When Pt9CoMg2 (P4/mmm) is calculated with r²SCAN, the plasma frequency is 4.54 eV, the rms Fermi velocity is 3.86 ×10⁵ m/s, the resistivity times mean free path is 9.99 ×10⁻¹⁶ Ω m², the lowest plasma frequency is 3.81 eV, the highest plasma frequency is 4.86 eV and the resistivity times mean free path along best axis is 8.73 ×10⁻¹⁶ Ω m².